Simulation summary

formula & case & functional & remark & relaxed O-H bond length, charge 0 [angstrom] & harmonic O-H stretching-mode wavenumber (q = 0) [cm-1] & O-H stretching-mode wavenumber including anharmonicity, charge state 0 [cm-1] & O-D stretch frequency in the harmonic approximation, charge state 0 [cm-1] & anharmonic O-deuterium stretching vibrational frequency in the 0 charge state [cm-1] \\
\hline
an O dangling bond (backed by one Al) with added H near the interface of amorphous Al2O3 on monolayer WSe2 & 1.0 Å into the amorphous Al2O3 from interface 2 & r2SCAN+rVV10 & one site in one model; this method missed its lab check & 0.966 & 3732 & 3546 & 2717 & 2618 \\